DFT results

With r2SCAN+U, we obtain for ULi₃F₆ (Cmcm, no. 63) a calculated VBM–CBM gap of 2.34 eV.

Calculations on Rb2Se2O7 (C2/c) with DFT-r2SCAN yield a calculated VBM–CBM gap of 4.07 eV.

With r2SCAN+rVV10, we obtain for RhCuTe (Pnma, no. 62) a calculated VBM–CBM gap of 0.00 eV.

With DFT-HSE06, we obtain for BeZnO₂ (Pna2₁, no. 33) a calculated VBM–CBM gap of 4.79 eV.

With DFT-HSE06, we obtain for TlPbTa3O7(TeO3)F2 (P212121) a calculated VBM–CBM gap of 4.71 eV.

With DD-r2SCANH with spin-orbit coupling, we obtain for Li3Zr2TiRh3Sn2Ge (I-4m2) a calculated VBM–CBM gap of 1.60 eV.

Calculations on CrScS₃ (P6₃22, no. 182) with DFT-r2SCAN yield a calculated VBM–CBM gap of 1.34 eV.

With DFT-r2SCAN, we obtain for W₃Nb (Pm3̄n, no. 223) a calculated VBM–CBM gap of 0.00 eV.

With r2SCANh, we obtain for MgGaC₂N₄F (P1̄, no. 2) a calculated VBM–CBM gap of 4.01 eV.

With DFT-HSE06, we obtain for Zn3BeSi2O8 (R3) a calculated VBM–CBM gap of 5.35 eV.

Calculations on RaNiO₃ (Cmc2₁, no. 36) (ISPIN = 1) with r2SCAN+U yield a calculated VBM–CBM gap of 0.63 eV.

Calculations on Al₆As₄O₁₅ (C2/c, no. 15) with DFT-HSE06 yield a calculated VBM–CBM gap of 5.21 eV.

Calculations on Ir₂V₂Ge₉ (Imm2, no. 44) with DFT-r2SCAN yield a calculated VBM–CBM gap of 0.10 eV.

Calculations on Cu4MgNb2Te8 (I-42m) with DFT-HSE06 yield a calculated VBM–CBM gap of 1.55 eV.

With DFT-HSE06, we obtain for PbCsSb (P3m1, no. 156) a calculated VBM–CBM gap of 0.72 eV.

Calculations on GaHgAsBr₂ (Fddd, no. 70) with DFT-HSE06 yield a calculated VBM–CBM gap of 2.32 eV.